First-principles data

When MnW3Co2Ni2 (Fmm2) is calculated with PW91 (remark: doubtful: it includes the strain energy of another functional's geometry), the ΔH_mix relative to Mn2CoNi (Pmmm) and W2CoNi (Pmmm) is -14.59 meV atom⁻¹.